the reaction cyclo[CH2CH2CH2CH2CH]* → cyclo[CH2CH2CH2CHCH]* + H* on Al-terminated Al3Ta(110)
functional: harmonic transition-state theory on optB88-vdW//rev-vdW-DF2
remark: the same calculation in rev-vdW-DF2 missed its lab check on barriers
log10(k_f/s⁻¹) at 200 °C: 3.3
log10(k_f/s⁻¹) at 300 °C: 5.0
log10(k_f/s⁻¹) at 400 °C: 6.2
log₁₀(k_−1/s⁻¹), reverse step, per site with θ = 1 for each reacting adsorbate, T = 300 °C: 10.2

reaction CCHCHC* → CHCHC* + C* on Mo/Si-terminated tetragonal MoSi2(110)
functional: harmonic transition-state theory on optB88-vdW//rev-vdW-DF2
remark: the same calculation in rev-vdW-DF2 missed its lab check on barriers; the surface itself rearranges; a much lower path may exist
log10(k_f/s⁻¹) at 200 °C: -5.7
log10(k_f/s⁻¹) at 300 °C: -2.3
log10(k_f/s⁻¹) at 400 °C: 0.0
log₁₀(k_−1/s⁻¹), reverse step, per site with θ = 1 for each reacting adsorbate, T = 300 °C: -3.3

CH2CCHCH* → CHCHCCH* + H* on Rh(111)
functional: harmonic transition-state theory on rev-vdW-DF2
remark: this method missed its lab check on barriers
log10(k_f/s⁻¹) at 200 °C: 8.3
log10(k_f/s⁻¹) at 300 °C: 9.1
log10(k_f/s⁻¹) at 400 °C: 9.7
log₁₀(k_−1/s⁻¹), reverse step, per site with θ = 1 for each reacting adsorbate, T = 300 °C: 7.7

the reaction CoCp(CO)2* + H* → Co(CO)2* + CpH* on Al/Co-terminated CoAl(110)
functional: harmonic transition-state theory on rev-vdW-DF2
remark: this method missed its lab check on barriers; the program warned about an electronic state; only an estimate, as no saddle converged
log10 of the forward reaction rate per site in s⁻¹ at unit coverages and 200 °C: 0.4
log10 of the forward reaction rate per site in s⁻¹ at unit coverages and 300 °C: 2.9
log10 of the forward reaction rate per site in s⁻¹ at unit coverages and 400 °C: 4.7

the reaction SiICH3* → SiCH3* + I* on Si-terminated tetragonal WSi2(112)
functional: harmonic transition-state theory on RPBE//rev-vdW-DF2
remark: the saddle is mainly another motion than the bond's breaking
log10(k_f/s⁻¹) at 200 °C: 10.9
log10(k_f/s⁻¹) at 300 °C: 11.1
log10(k_f/s⁻¹) at 400 °C: 11.3
log₁₀(k_−1/s⁻¹), reverse step, per site with θ = 1 for each reacting adsorbate, T = 300 °C: 7.2

reaction Sc(CH3C(CH2)CH3)Cp2* → ScCp2* + CH3C(CH2)CH3* on Al/Sc-terminated Al3Sc(111)
functional: harmonic transition-state theory on r²SCAN+rVV10//rev-vdW-DF2
remark: the same calculation in rev-vdW-DF2 missed its lab check on barriers; the path may rise further; only an estimate, as no saddle converged
log10(k_f/s⁻¹) at 200 °C: 11.8
log10(k_f/s⁻¹) at 300 °C: 11.9
log10(k_f/s⁻¹) at 400 °C: 11.9
log₁₀(k_−1/s⁻¹), reverse step, per site with θ = 1 for each reacting adsorbate, T = 300 °C: 6.3

HCO* → CO* + H* on Co(0001)
functional: harmonic transition-state theory on optB88-vdW//rev-vdW-DF2
remark: the same calculation in rev-vdW-DF2 missed its lab check on barriers; the saddle is mainly another motion than the bond's breaking
log10(k_f/s⁻¹) at 200 °C: 11.8
log10(k_f/s⁻¹) at 300 °C: 12.0
log10(k_f/s⁻¹) at 400 °C: 12.3
log₁₀(k_−1/s⁻¹), reverse step, per site with θ = 1 for each reacting adsorbate, T = 300 °C: 1.3

SiI3* ⟶ SiI2* + I* at the Ni-terminated (100) facet of δ-phase Ni2Si (lattice constants b < a < c)
functional: harmonic transition-state theory on RPBE//rev-vdW-DF2
remark: no saddle was found on the path
log10(k_f/s⁻¹) at 200 °C: 13.0
log10(k_f/s⁻¹) at 300 °C: 13.1
log10(k_f/s⁻¹) at 400 °C: 13.1

CH2CHCHCH* → CHCHCHCH* + H* on N/Ti-terminated TiN(100)
functional: harmonic transition-state theory on optB88-vdW//rev-vdW-DF2
remark: the same calculation in rev-vdW-DF2 missed its lab check on barriers
log10(k_f/s⁻¹) at 200 °C: -2.0
log10(k_f/s⁻¹) at 300 °C: 0.5
log10(k_f/s⁻¹) at 400 °C: 2.3
log₁₀(k_−1/s⁻¹), reverse step, per site with θ = 1 for each reacting adsorbate, T = 300 °C: 8.0

conversion of adsorbed CH3NC(CH3)NCHO and adsorbed oxygen into adsorbed CH3NC(CH3)NCO and adsorbed OH on Cu(111)
functional: harmonic transition-state theory on rev-vdW-DF2
remark: this method missed its lab check on barriers
log10 of the forward reaction rate per site in s⁻¹ at unit coverages and 200 °C: 0.4
log10 of the forward reaction rate per site in s⁻¹ at unit coverages and 300 °C: 2.6
log10 of the forward reaction rate per site in s⁻¹ at unit coverages and 400 °C: 4.2
log₁₀(k_−1/s⁻¹), reverse step, per site with θ = 1 for each reacting adsorbate, T = 300 °C: 2.7

reaction Ti(CH3CH(CH3)O)2* + H* → Ti(CH3CH(CH3)O)* + CH3CH(CH3)OH* on Si-terminated C49-TiSi2(021) (axes a < c < b)
functional: harmonic transition-state theory on r²SCAN+rVV10//rev-vdW-DF2
remark: the same calculation in rev-vdW-DF2 missed its lab check on barriers; the surface itself rearranges; only an estimate, as no saddle converged
log10 of the forward reaction rate per site in s⁻¹ at unit coverages and 200 °C: -5.2
log10 of the forward reaction rate per site in s⁻¹ at unit coverages and 300 °C: -1.7
log10 of the forward reaction rate per site in s⁻¹ at unit coverages and 400 °C: 0.7

cyclo[CH2CH2CH2CH2CH2]* + * → cyclo[CH2CH2CH2CH2CH]* + H* over Ru(0001)
functional: harmonic transition-state theory on rev-vdW-DF2
remark: this method missed its lab check on barriers
log10(k_f/s⁻¹) at 200 °C: 6.9
log10(k_f/s⁻¹) at 300 °C: 7.9
log10(k_f/s⁻¹) at 400 °C: 8.6
log₁₀(k_−1/s⁻¹), reverse step, per site with θ = 1 for each reacting adsorbate, T = 300 °C: 5.8
log10 of the reactive sticking probability at 300 °C: -2.8

the reaction Mo(NH)I* → Mo(NH)* + I* on Mo/N-terminated β-Mo2N(001)
functional: harmonic transition-state theory on r²SCAN+rVV10//rev-vdW-DF2
remark: the same calculation in rev-vdW-DF2 missed its lab check on barriers; the program warned about an electronic state
log10(k_f/s⁻¹) at 200 °C: 7.7
log10(k_f/s⁻¹) at 300 °C: 8.6
log10(k_f/s⁻¹) at 400 °C: 9.2
log₁₀(k_−1/s⁻¹), reverse step, per site with θ = 1 for each reacting adsorbate, T = 300 °C: 11.3

the reaction B2* → 2 B* on Mo(110)
functional: harmonic transition-state theory on r²SCAN+rVV10//rev-vdW-DF2
remark: the same calculation in rev-vdW-DF2 missed its lab check on barriers; the saddle has no imaginary mode on a rigid slab
log10(k_f/s⁻¹) at 200 °C: 8.5
log10(k_f/s⁻¹) at 300 °C: 9.4
log10(k_f/s⁻¹) at 400 °C: 10.0
log₁₀(k_−1/s⁻¹), reverse step, per site with θ = 1 for each reacting adsorbate, T = 300 °C: 10.7

SiCl3CH3* → CH3* + SiCl3* on Ni/Si-terminated NiSi(111)
functional: harmonic transition-state theory on rev-vdW-DF2
remark: this method missed its lab check on barriers; only an estimate, as no saddle converged
log10(k_f/s⁻¹) at 200 °C: 0.1
log10(k_f/s⁻¹) at 300 °C: 2.0
log10(k_f/s⁻¹) at 400 °C: 3.4
log₁₀(k_−1/s⁻¹), reverse step, per site with θ = 1 for each reacting adsorbate, T = 300 °C: -8.2
log10 of the reactive sticking probability at 300 °C: -10.5

the reaction Ta((CH3)3CN)* → Ta(CH3C(CH2)(CH3)N)* + H* on N-terminated ε-TaN(10-11)
functional: harmonic transition-state theory on RPBE//rev-vdW-DF2
log10(k_f/s⁻¹) at 200 °C: 8.6
log10(k_f/s⁻¹) at 300 °C: 9.3
log10(k_f/s⁻¹) at 400 °C: 9.8
log₁₀(k_−1/s⁻¹), reverse step, per site with θ = 1 for each reacting adsorbate, T = 300 °C: 2.2

Al–Cl bond cleavage in Al(N(CH3)2)2Cl* to give Al(N(CH3)2)2* and Cl* on the Al-terminated (110) surface of Al3Ti
functional: harmonic transition-state theory on RPBE//rev-vdW-DF2
log10(k_f/s⁻¹) at 200 °C: 9.1
log10(k_f/s⁻¹) at 300 °C: 9.8
log10(k_f/s⁻¹) at 400 °C: 10.3
log₁₀(k_−1/s⁻¹), reverse step, per site with θ = 1 for each reacting adsorbate, T = 300 °C: 10.1
log10 of the reactive sticking probability at 300 °C: -0.1

cyclo[CH(SiI3)CHCHCHCH]* → cyclo[CH(SiI2)CHCHCHCH]* + I* on Si-terminated RhSi(011) (MnP type, b < a < c)
functional: harmonic transition-state theory on optB88-vdW//rev-vdW-DF2
remark: the same calculation in rev-vdW-DF2 missed its lab check on barriers; the barrier may be too low, as DFT didn't follow the whole path
log10(k_f/s⁻¹) at 200 °C: 6.3
log10(k_f/s⁻¹) at 300 °C: 7.4
log10(k_f/s⁻¹) at 400 °C: 8.2
log₁₀(k_−1/s⁻¹), reverse step, per site with θ = 1 for each reacting adsorbate, T = 300 °C: -10.0
log10 of the reactive sticking probability at 300 °C: 0.0

the reaction WOF2* → WF2* + O* on W(110)
functional: harmonic transition-state theory on RPBE//rev-vdW-DF2
remark: the barrier may be too low, as DFT didn't follow the whole path
log10(k_f/s⁻¹) at 200 °C: 7.6
log10(k_f/s⁻¹) at 300 °C: 8.4
log10(k_f/s⁻¹) at 400 °C: 9.0
log₁₀(k_−1/s⁻¹), reverse step, per site with θ = 1 for each reacting adsorbate, T = 300 °C: 5.1
log10 of the reactive sticking probability at 300 °C: 0.0

the reaction CH3C(CH)CH2* → CH3C(CH)CH* + H* on Si-terminated Mo3Si(110)
functional: harmonic transition-state theory on RPBE//rev-vdW-DF2
log10(k_f/s⁻¹) at 200 °C: 8.9
log10(k_f/s⁻¹) at 300 °C: 9.8
log10(k_f/s⁻¹) at 400 °C: 10.4
log₁₀(k_−1/s⁻¹), reverse step, per site with θ = 1 for each reacting adsorbate, T = 300 °C: 8.4

reaction Cu(acac)2* → Cu(CH3C(O)CHC(CH2)O)(acac)* + H* on Al-terminated θ-CuAl2(001), acac: acetylacetonate
functional: harmonic transition-state theory on rev-vdW-DF2
remark: this method missed its lab check on barriers; a bond is so stretched that an adsorbate may be little more than its pieces; it probably has a faster way to split
log10(k_f/s⁻¹) at 200 °C: 4.6
log10(k_f/s⁻¹) at 300 °C: 6.1
log10(k_f/s⁻¹) at 400 °C: 7.2

SiBrI* dissociation to SiI* + Br* over Si-terminated TiSi(210) (lattice constants b < c < a)
functional: harmonic transition-state theory on r²SCAN+rVV10//rev-vdW-DF2
remark: the same calculation in rev-vdW-DF2 missed its lab check on barriers
log10(k_f/s⁻¹) at 200 °C: 10.8
log10(k_f/s⁻¹) at 300 °C: 11.1
log10(k_f/s⁻¹) at 400 °C: 11.4
log₁₀(k_−1/s⁻¹), reverse step, per site with θ = 1 for each reacting adsorbate, T = 300 °C: 11.6

SiHF(ads) → SiF(ads) + H(ads) on Si-terminated CoSi2(111)
functional: harmonic transition-state theory on RPBE//rev-vdW-DF2
log10(k_f/s⁻¹) at 200 °C: 3.8
log10(k_f/s⁻¹) at 300 °C: 5.4
log10(k_f/s⁻¹) at 400 °C: 6.6
log₁₀(k_−1/s⁻¹), reverse step, per site with θ = 1 for each reacting adsorbate, T = 300 °C: 3.5

CH3NC(CH3)O* → CH3C(O)NCH2* + H* on Ir(111)
functional: harmonic transition-state theory on rev-vdW-DF2
remark: this method missed its lab check on barriers
log10(k_f/s⁻¹) at 200 °C: 4.8
log10(k_f/s⁻¹) at 300 °C: 6.2
log10(k_f/s⁻¹) at 400 °C: 7.1
log₁₀(k_−1/s⁻¹), reverse step, per site with θ = 1 for each reacting adsorbate, T = 300 °C: 5.0